Simulation summary

TiAg2In in P2/m, on the lattice of ZrAg2In / r2SCAN meta-GGA (remark: doubtful) / average DOS within approximately ±0.2 eV of the Fermi level 0.652 states/eV per atom / average electron speed at the Fermi level 3.693 10⁵ m/s / direction-averaged Drude plasma frequency 3.866 eV / ρ × λ (directional average) 15.78 10⁻¹⁶ Ω m²